| Compound | Space group | Theory | Bulk modulus [GPa] |
|---|---|---|---|
| Pd2Al5 | C2/c | DFT (r2SCAN) | 124 |